First-principles data

## 4H-silicon carbide, Co-for-Si substitution, at the h site of Si, total magnetic moment 4 μ_B for q = -1 and 3 μ_B for q = -2
DFT (r2SCAN) results
remark: the spin is unsure
mass-weighted structural difference ΔQ = (Σ mi ΔR_i²)^½ between charge states -1 and -2: 0.44 amu^½ Å
largest atomic displacement between the -1 and -2 charge states: 0.03 Å

## amorphous InGaZnO4 (cooled at 3 K/ps), In atom (neighbours O at 2.05, 2.15, 2.21, 2.23 and 2.56 Å; nearest metal Zn at 3.14 Å; 1.99 Å from the defect) with the most spin in its sphere at an O vacancy (charge +1; the missing O was bonded to 2 In and 1 Zn; nearest metals Zn at 1.9 Å, In at 2.0 Å, In at 2.0 Å, Ga at 3.3 Å and Zn at 3.6 Å)
LAK on r²SCAN geometries results
remark: a learned potential made the glass; this form is never the stable one in HSE06
s-like net spin within the atom's PAW radius: 0.048 electrons
on-site p spin magnetisation within the PAW radius: 0.037 electrons
d contribution to the atomic spin moment inside the PAW sphere: 0.006 electrons

## Si-doped m-HfO2 (P21/c), 6.25 cat% Si, Hf30Si2O64 SQS supercell, one configuration, matched to the polar phase's (001) plane at 0% biaxial strain, own lowest-energy orientation
DFT-LDA results
remark: not checked against measurements
shortest pseudocubic lattice parameter: 4.948 Å
intermediate pseudocubic lattice parameter: 5.124 Å
longest pseudocubic lattice parameter: 5.207 Å

## Ru(0001) clean surface, reaction F* + H* → HF (ligand's removal by adsorbed hydrogen; following HF → F* + H*), surface supercell of 1.01 nm²
r²SCAN+rVV10 results
remark: not checked against measurements
reaction energy to the separated products: 1.25 eV
ΔE(ads. products), pre-desorption reaction energy: 0.93 eV
energy needed to release the adsorbed product into the gas phase: 0.33 eV

## hafnon (hafnium orthosilicate), F-B pair (F_O–B_Si), defect charge 0, Cs point symmetry
PBEsol at r²SCAN's lattice results
⟨d(B–O)⟩ over 3 O neighbors of the defect B: 1.400 Å
shortest F–Hf bond length at the defect: 2.087 Å

## In-Zn-O in the amorphous phase (In:Zn at. ratio 5:1), In atom (bonded to 6 O; to 5 O without the defect; 2.65 Å from the defect) at interstitial H (charge +1; as a hydroxyl; nearest metals In at 2.5 Å, In at 2.6 Å, In at 2.7 Å, In at 2.9 Å and In at 3.0 Å)
DFT (r2SCAN) results
remark: not checked against measurements; a learned potential made the glass; without the cell's charged background, about 0.2 eV higher per unit of positive charge; with the core hole its sign may differ
initial-state In 1s core-level binding energy shift relative to the In average in the defect-free film: 0.10 eV
initial-state In 1s core-level shift (CLS) from the same atom's binding energy in the pristine structure: 0.12 eV

## thermal ALD of Rh on Rh(111) from RhF6, then HCOOH, doses: 10 Pa for 2 s then 100 Pa for 10 s, with 5 s purges
a mean-field microkinetic model on optB88-vdW//rev-vdW-DF2 (worse than guessing on published processes) results
remark: this model missed its lab check; saturation is unsure, as dense layers rebuild the surface; no growth of Rh, with solid RhF3 favoured; that may be false, as this functional puts deposition too far uphill
net growth per cycle (GPC) of Rh at 100 °C: 0.00 atoms/nm²

## interstitial O solute at the symmetric Σ5 (310) grain boundary with tilt axis [001] in CsCl-structure NiAl, solute coverage of 1.29 nm⁻²
DFT (r2SCAN) results
d_min(O-Al): 1.78 Å
change in grain boundary normal expansion with respect to the clean boundary: 0.07 Å

## Ca2Pd3Ge (calcium palladium germanide) in R-3m, no. 166
LAK results
remark: not checked against measurements
specific Sharvin conductance, (0001) plane: 0.372 ×10¹⁵ S/m²
specific Sharvin conductance, (10-10) plane: 0.250 ×10¹⁵ S/m²
specific Sharvin conductance, (11-20) plane: 0.252 ×10¹⁵ S/m²
specific Sharvin conductance, (10-11) plane: 0.265 ×10¹⁵ S/m²
direction-averaged specific Sharvin conductance: 0.300 ×10¹⁵ S/m²

## the reaction CH2C(CH2)NC* → CH2CCH2* + CN* on Ni/Si-terminated NiSi(111)
harmonic transition-state theory on RPBE//rev-vdW-DF2 results
200 °C forward rate constant, log10(k/s⁻¹): 7.2
300 °C forward rate constant, log10(k/s⁻¹): 8.4
400 °C forward rate constant, log10(k/s⁻¹): 9.2
log10 of the reverse rate coefficient in s⁻¹ per surface site at 300 °C, for unit coverages of the reacting species: 0.1

## gas-phase EI fragmentation pathway BH3(PH3) + e⁻ → [BH3]⁺ + PH3 + 2e⁻
PBE0-D3(BJ)//ωB97X-D3(BJ) results
remark: not checked against measurements
thermodynamic threshold energy at 0 K: 12.90 eV

## one K atom on free-standing pristine monolayer 1T-PtSe2
r²SCAN+rVV10 results
remark: this method missed its lab check
binding strength at the deepest site, measured from the isolated atom (positive if bound): 2.03 eV
lowest-energy-site energy with respect to bulk potassium: -1.11 eV

## amorphous Si3N4 surface with 4.3 NH2 nm⁻² and 4.3 NH nm⁻², reaction C2F3O2* + H2O → CF3COOH + OH* at a full inhibitor layer of CF3COOH (bound by CF3COOH + NH2* → C2O2F3* + NH3; 3.4 per nm²), lateral cell area 1.16 nm², under 10 Pa of gas
transition-state theory on optB88-vdW//r²SCAN+rVV10 results
remark: r2SCAN+rVV10 missed its lab check on layers' densities and losses; its edge-sharing tetrahedra may be unusually reactive; one patch of a glass that a learned potential made; the slab has a lower form
Arrhenius activation energy for product desorption into the gas phase at 250 °C: 0.76 eV
log10 k in s⁻¹ for the product desorption step at 250 °C: 9.5

## organosilica glass (SiCOH) with Si:CH3 = 3:2 (model composition Si27C18O45H54), reaction Si-O + HF → Si-F + H-O of one molecule with one Si-O bond, a single typical 1.63 Å bond between the attacked Si (bound to 3 O, 1 C) and the leaving O (bound to 2 Si, bond angle 148°)
r²SCAN+rVV10 results
remark: this method missed its lab check on reaction energies; the glass is a bond-switching model
Gibbs free energy of reaction at 25 °C with each gas at 1 bar: 0.10 eV
Gibbs free energy of reaction at 400 °C with each gas at 1 bar: 0.65 eV
Gibbs free energy of reaction at 900 °C with each gas at 1 bar: 1.36 eV

## clean Mo(110) surface, C atom (in C4H12NSi; bonded to 3 H and Si; C-Si 1.90 Å) of reacted SiMe3(NMe2) (split into C4H12NSi (on Mo) and CH3 (on Mo)), adsorbate coverage of 0.89 per nm²
PBEsol ΔSCF on r²SCAN+rVV10 geometries results
remark: not checked against measurements; other products may be lower
C 1s BE shift from C attached to 3 H and one Si in TMSDMA vapor, after addition of the adsorbate-free substrate's work function: -0.72 eV

## Mo vacancy near the interface of h-BN on monolayer MoS2, 3.1 Å into the monolayer MoS2 from interface 2, at a site bonded to 6 S, Fermi level at the VBM of monolayer MoS2, against bcc Mo
HISS results
remark: one site in one model; not converged with the cell's size; a hybrid's energy for a metal is a doubtful reference; not checked against measurements
formation energy of the -2 charge state: 10.54 eV